Al (space group Fm-3m), -1.5% biaxial strain in the (001) plane | DFT (PBE) | bulk resistivity × MFP, basal plane: 5.147 10⁻¹⁶ Ω m² | ρ × λ parallel to the c axis: 4.941 10⁻¹⁶ Ω m²
ZnPt (space group P-6m2), cell parameters taken from LiPt | DFT (PBEsol) | bulk resistivity × MFP, basal plane: 7.146 10⁻¹⁶ Ω m² | ρ × λ parallel to the c axis: 6.477 10⁻¹⁶ Ω m²
hexagonal close-packed Na | r2SCAN meta-GGA | bulk resistivity × MFP, basal plane: 14.25 10⁻¹⁶ Ω m² | ρ × λ parallel to the c axis: 14.28 10⁻¹⁶ Ω m² | energy relative to bcc: -0.31 meV per atom
rock-salt NbC (space group Fm-3m), +1.6% biaxial strain in the (111) plane | DFT (PBEsol) | bulk resistivity × MFP, basal plane: 7.274 10⁻¹⁶ Ω m² | ρ × λ parallel to the c axis: 6.970 10⁻¹⁶ Ω m² | strain energy E_s: 10.30 meV per atom | average in-plane stress (tensile positive): 9.203 GPa
rock-salt YS (space group Fm-3m), +1.6% biaxial strain in the (001) plane | DFT (PBEsol) | bulk resistivity × MFP, basal plane: 10.17 10⁻¹⁶ Ω m² | ρ × λ parallel to the c axis: 9.668 10⁻¹⁶ Ω m² | strain energy E_s: 8.701 meV per atom | average in-plane stress (tensile positive): 4.041 GPa
AlB2-type ScB2, 1.5 GPa | DFT (PBEsol) | bulk resistivity × MFP, basal plane: 9.072 10⁻¹⁶ Ω m² | ρ × λ parallel to the c axis: 10.92 10⁻¹⁶ Ω m²
InGaP2 (space group R-3m) | DFT (PBEsol) | bulk resistivity × MFP, basal plane: 8.745 10⁻¹⁶ Ω m² | ρ × λ parallel to the c axis: 8.784 10⁻¹⁶ Ω m²
TiGa3 (space group P4/mmm) | DFT (PBEsol) | bulk resistivity × MFP, basal plane: 9.530 10⁻¹⁶ Ω m² | ρ × λ parallel to the c axis: 11.21 10⁻¹⁶ Ω m²
SnSb (space group I4mm) | r2SCAN meta-GGA | bulk resistivity × MFP, basal plane: 10.27 10⁻¹⁶ Ω m² | ρ × λ parallel to the c axis: 88.95 10⁻¹⁶ Ω m²
hcp Ag (space group P63/mmc), at 4.5 GPa | PBE+rVV10L | bulk resistivity × MFP, basal plane: 7.992 10⁻¹⁶ Ω m² | ρ × λ parallel to the c axis: 8.751 10⁻¹⁶ Ω m²
tetragonal YC2 (space group I4/mmm), -2% uniaxial strain along [001] | DFT (PBEsol) | bulk resistivity × MFP, basal plane: 11.81 10⁻¹⁶ Ω m² | ρ × λ parallel to the c axis: 7.913 10⁻¹⁶ Ω m² | strain energy E_s: 8.946 meV per atom | uniaxial stress (tension positive): -11.21 GPa
NiCoSi2 (space group P4/mmm), cell parameters taken from RuCoSi2 | r2SCAN meta-GGA | bulk resistivity × MFP, basal plane: 8.166 10⁻¹⁶ Ω m² | ρ × λ parallel to the c axis: 10.74 10⁻¹⁶ Ω m²